First-principles data

compound & system & theory & ionization potential [eV] \\
\hline
silicon phosphide (SiP) & sheet & DFT (LDA) & 6.00 \\